First-principles data

ZnMg₃S₂SeTe (Pm) | PBEsol | longitudinal sound speed in the polycrystalline material 4.659 km/s | aggregate shear-wave velocity V_S 2.208 km/s | Debye temperature from elastic constants 253.5 K
Al₃GaSb₂As₂ (Pmm2) | PET-MAD-S 1.6 (machine-learned potential) | longitudinal sound speed in the polycrystalline material 4.862 km/s | aggregate shear-wave velocity V_S 2.776 km/s | Debye temperature from elastic constants 309.9 K
Ti₃ZrHf₂N₆ (C2/m) | PBEsol (remark: doubtful: it relaxed to a cell whose proportions differ from the given one's by over 8%) | longitudinal sound speed in the polycrystalline material 7.564 km/s | aggregate shear-wave velocity V_S 4.422 km/s | Debye temperature from elastic constants 667.7 K
MgZnCd2S2Se2 (Pm) | HSE06 | longitudinal sound speed in the polycrystalline material 4.334 km/s | aggregate shear-wave velocity V_S 2.138 km/s | Debye temperature from elastic constants 244.4 K
Be2Zn2Se3S (Cm) | PBEsol | longitudinal sound speed in the polycrystalline material 5.276 km/s | aggregate shear-wave velocity V_S 2.959 km/s | Debye temperature from elastic constants 369.5 K
Hf₃Ge₃N₈ (R-3m) | PBEsol | longitudinal sound speed in the polycrystalline material 6.094 km/s | aggregate shear-wave velocity V_S 3.116 km/s | Debye temperature from elastic constants 458.7 K
Ru₂Ti (Fd-3m) | SevenNet-0 (machine-learned potential) | longitudinal sound speed in the polycrystalline material 4.882 km/s | aggregate shear-wave velocity V_S 1.475 km/s | Debye temperature from elastic constants 201.6 K
PdMgF₆ (Fm-3m) | SevenNet-l3i5 (machine-learned potential) | longitudinal sound speed in the polycrystalline material 5.828 km/s | aggregate shear-wave velocity V_S 2.883 km/s | Debye temperature from elastic constants 388.4 K
TlLiC (F-43m) | PET-OMat-S (machine-learned potential) | longitudinal sound speed in the polycrystalline material 4.094 km/s | aggregate shear-wave velocity V_S 2.505 km/s | Debye temperature from elastic constants 336.9 K
ZnAuYLa (F-43m) | PET-MAD-S 1.6 (machine-learned potential) | longitudinal sound speed in the polycrystalline material 3.276 km/s | aggregate shear-wave velocity V_S 1.519 km/s | Debye temperature from elastic constants 175.3 K
InBa₃O (Pm-3m) | SevenNet-l3i5 (machine-learned potential) | longitudinal sound speed in the polycrystalline material 2.941 km/s | aggregate shear-wave velocity V_S 1.602 km/s | Debye temperature from elastic constants 163.8 K
Ni₄HgCa (F-43m) | PET-OMat-S (machine-learned potential) | longitudinal sound speed in the polycrystalline material 4.480 km/s | aggregate shear-wave velocity V_S 2.358 km/s | Debye temperature from elastic constants 321.3 K
Al₄HfSc (F-43m) | PET-OMat-S (machine-learned potential) | longitudinal sound speed in the polycrystalline material 6.485 km/s | aggregate shear-wave velocity V_S 4.068 km/s | Debye temperature from elastic constants 511.9 K
ZnTi₃ (Pm-3n) | PET-OMAD-S (machine-learned potential) | longitudinal sound speed in the polycrystalline material 5.855 km/s | aggregate shear-wave velocity V_S 3.247 km/s | Debye temperature from elastic constants 432.8 K
Pd₄Sc₃Li (Im-3m) | PBEsol | longitudinal sound speed in the polycrystalline material 4.587 km/s | aggregate shear-wave velocity V_S 2.021 km/s | Debye temperature from elastic constants 266.8 K
MgScIrCu (F-43m) | MACE-MPA-0 (machine-learned potential) | longitudinal sound speed in the polycrystalline material 4.398 km/s | aggregate shear-wave velocity V_S 2.062 km/s | Debye temperature from elastic constants 273.8 K
GaInAlBAs₄ (Pm) | PET-OMAD-S (machine-learned potential) | longitudinal sound speed in the polycrystalline material 4.934 km/s | aggregate shear-wave velocity V_S 2.779 km/s | Debye temperature from elastic constants 331.4 K
ZrCa₆Se₈ (Fm-3m) | PET-OMAD-S (machine-learned potential) | longitudinal sound speed in the polycrystalline material 4.414 km/s | aggregate shear-wave velocity V_S 2.542 km/s | Debye temperature from elastic constants 282.4 K
Al₃Sr₂Ge (Pmm2) | PBEsol | longitudinal sound speed in the polycrystalline material 5.202 km/s | aggregate shear-wave velocity V_S 3.210 km/s | Debye temperature from elastic constants 355.6 K
CdZn₂Rh₆Ba₃ (C2/m) | PBEsol (remark: doubtful: it relaxed to a cell whose proportions differ from the given one's by over 8%) | longitudinal sound speed in the polycrystalline material 3.963 km/s | aggregate shear-wave velocity V_S 2.001 km/s | Debye temperature from elastic constants 233.0 K
BeMgCd2Te3Se (Cm) | PBEsol | longitudinal sound speed in the polycrystalline material 3.670 km/s | aggregate shear-wave velocity V_S 1.849 km/s | Debye temperature from elastic constants 201.2 K
CaNaP (F-43m) | PET-OMat-S+D3(BJ) (machine-learned potential) | longitudinal sound speed in the polycrystalline material 5.956 km/s | aggregate shear-wave velocity V_S 3.435 km/s | Debye temperature from elastic constants 389.3 K
Zr₃Te (Pm-3n) | PET-OMAD-S (machine-learned potential) | longitudinal sound speed in the polycrystalline material 4.521 km/s | aggregate shear-wave velocity V_S 2.400 km/s | Debye temperature from elastic constants 288.6 K
Al₃InAsSb₃ (Amm2) | PBEsol | longitudinal sound speed in the polycrystalline material 4.478 km/s | aggregate shear-wave velocity V_S 2.483 km/s | Debye temperature from elastic constants 268.7 K